Simulation summary

Formula; Symmetry; Case; Functional; Result; expt.
Sc2CuS; Cmcm; -; r2SCAN+rVV10; "crystal density 4.38 g/cm³; signed distance to the hull of all other phases (positive above) 1 meV/atom; E_coh per atom 5.12 eV atom⁻¹; Fermi-level density of states 0.49 per eV per atom"; -
PbGaF5; P2_12_12_1; -; DFT-r2SCAN; "crystal density 6.68 g/cm³; E_coh per atom 4.22 eV atom⁻¹"; -
Ti4C3As2; R-3m; -; DFT-r2SCAN; "crystal density 4.96 g/cm³; signed distance to the hull of all other phases (positive above) 69 meV/atom; E_coh per atom 6.10 eV atom⁻¹; Fermi-level density of states 0.18 per eV per atom"; -
SrBe2BO4F; P31c; -; DFT-r2SCAN; "crystal density 4.16 g/cm³; signed distance to the hull of all other phases (positive above) 124 meV/atom; E_coh per atom 6.15 eV atom⁻¹"; -
Ca4Sc2Ir3O4; I4/mmm; -; DFT-r2SCAN; "crystal density 7.75 g/cm³; E_coh per atom 5.97 eV atom⁻¹; Fermi-level density of states 0.142 per eV per atom"; -
antifluorite beryllium carbide; -; -; DFT-r2SCAN; "crystal density 2.47 g/cm³; signed distance to the hull of all other phases (positive above) -289 meV/atom; E_coh per atom 5.36 eV atom⁻¹"; density 2.43 g/cm³ (antifluorite), cohesive energy 5.12 eV per atom (cubic, atomization energy from thermochemical data at 298 K)
SbOF3; P2_1/m; -; r2SCAN+rVV10; "crystal density 5.01 g/cm³; signed distance to the hull of all other phases (positive above) 5 meV/atom; E_coh per atom 3.83 eV atom⁻¹"; -
Zn12InHfTi4O7N11; Pc; -; DFT-r2SCAN; "crystal density 5.75 g/cm³; signed distance to the hull of all other phases (positive above) 36 meV/atom; E_coh per atom 4.49 eV atom⁻¹"; -
CsTa6Te12; P-1; -; r2SCAN+rVV10; "crystal density 7.11 g/cm³; E_coh per atom 4.73 eV atom⁻¹; Fermi-level density of states 0.252 per eV per atom"; -
BaLaPd4Si4; P4/mmm; -; DFT-r2SCAN; "crystal density 6.86 g/cm³; signed distance to the hull of all other phases (positive above) 61 meV/atom; E_coh per atom 4.91 eV atom⁻¹; Fermi-level density of states 0.53 per eV per atom"; -
MgWN2; R3m; -; DFT-r2SCAN; "crystal density 10.02 g/cm³; E_coh per atom 5.85 eV atom⁻¹"; -
Pb3Sn3Se5S; Cm; -; vdW-DF3-opt2; "crystal density 7.09 g/cm³; signed distance to the hull of all other phases (positive above) 30 meV/atom"; -
Ti6Sn2O; I4/mmm; -; DFT-r2SCAN; "crystal density 6.16 g/cm³; signed distance to the hull of all other phases (positive above) 63 meV/atom; E_coh per atom 5.04 eV atom⁻¹; Fermi-level density of states 0.70 per eV per atom"; -
Ge3Si; P3m1; -; DFT-r2SCAN; "crystal density 4.62 g/cm³; signed distance to the hull of all other phases (positive above) 25 meV/atom; E_coh per atom 4.05 eV atom⁻¹"; -
Al3AsP2; Imm2; -; r2SCAN+rVV10; "crystal density 2.85 g/cm³; signed distance to the hull of all other phases (positive above) 3 meV/atom; E_coh per atom 4.26 eV atom⁻¹"; -
NaSi2(AsO4)3; R-3; -; r2SCAN+rVV10; "crystal density 4.01 g/cm³; signed distance to the hull of all other phases (positive above) 42 meV/atom; E_coh per atom 4.95 eV atom⁻¹"; -
Ni3Cu6Ag2Au2Al6; Cmmm; -; DFT-r2SCAN; "crystal density 8.77 g/cm³; signed distance to the hull of all other phases (positive above) 42 meV/atom; E_coh per atom 4.07 eV atom⁻¹; Fermi-level density of states 0.29 per eV per atom"; -
Ra3SiO; Pnma; -; r2SCAN+rVV10; "crystal density 7.16 g/cm³; signed distance to the hull of all other phases (positive above) 19 meV/atom; E_coh per atom 3.79 eV atom⁻¹"; -
CaHf3N4; R-3m; -; r2SCAN+rVV10; "crystal density 10.81 g/cm³; E_coh per atom 7.17 eV atom⁻¹; Fermi-level density of states 0.188 per eV per atom"; -
Sc2ZrN2; R-3m; -; r2SCAN+rVV10; "crystal density 4.84 g/cm³; signed distance to the hull of all other phases (positive above) 67 meV/atom; E_coh per atom 6.54 eV atom⁻¹; Fermi-level density of states 0.23 per eV per atom"; -
CdZn36Mn2PtTe40; P1; -; DFT-r2SCAN; "crystal density 5.67 g/cm³; signed distance to the hull of all other phases (positive above) 27 meV/atom; E_coh per atom 2.50 eV atom⁻¹"; -
CuSb; P-3m1; no spin; DFT-r2SCAN; "crystal density 6.99 g/cm³; E_coh per atom 2.98 eV atom⁻¹; Fermi-level density of states 0.464 per eV per atom"; -
Ca4Cu3Ga; Pm; -; DFT-r2SCAN; "crystal density 3.18 g/cm³; signed distance to the hull of all other phases (positive above) 37 meV/atom; E_coh per atom 3.04 eV atom⁻¹; Fermi-level density of states 0.64 per eV per atom"; -
HfTi2Ga; P-3m1; -; DFT-r2SCAN; "crystal density 8.13 g/cm³; signed distance to the hull of all other phases (positive above) 74 meV/atom; E_coh per atom 4.94 eV atom⁻¹; Fermi-level density of states 0.81 per eV per atom"; -
calcium orthoborate; R-3c; -; DFT-r2SCAN; "crystal density 3.12 g/cm³; signed distance to the hull of all other phases (positive above) -52 meV/atom; E_coh per atom 6.39 eV atom⁻¹"; density 3.1 g/cm³ (takedaite, measured specific gravity)
Ho3Cu3AlSi2; Cmc21; -; DFT-r2SCAN; "crystal density 7.69 g/cm³; signed distance to the hull of all other phases (positive above) 40 meV/atom; Fermi-level density of states 0.28 per eV per atom"; -
Sr2Y2Sc6In4O3; I4/mmm; -; DFT-r2SCAN; "crystal density 5.06 g/cm³; E_coh per atom 4.64 eV atom⁻¹; Fermi-level density of states 0.268 per eV per atom"; -
Cu3Au-type Pt3Zn; -; -; DFT-r2SCAN; "crystal density 18.28 g/cm³; signed distance to the hull of all other phases (positive above) -5 meV/atom; E_coh per atom 4.99 eV atom⁻¹; Fermi-level density of states 0.91 per eV per atom"; -
Pb3Bi24ThTe12Se12S4; Cm; -; DFT-r2SCAN; "crystal density 7.61 g/cm³; signed distance to the hull of all other phases (positive above) 49 meV/atom; E_coh per atom 2.87 eV atom⁻¹; Fermi-level density of states 0.19 per eV per atom"; -
In2SeS2; R-3m; -; r2SCAN+rVV10; "crystal density 5.31 g/cm³; signed distance to the hull of all other phases (positive above) 32 meV/atom; E_coh per atom 3.54 eV atom⁻¹"; -
CuMg4Zn12Be2AlTe20; I-4; -; DFT-r2SCAN; "crystal density 5.10 g/cm³; signed distance to the hull of all other phases (positive above) 24 meV/atom; E_coh per atom 2.74 eV atom⁻¹"; -
nickel nitrate; Pa-3; -; r2SCAN+U+rVV10; "crystal density 3.05 g/cm³; signed distance to the hull of all other phases (positive above) -130 meV/atom"; -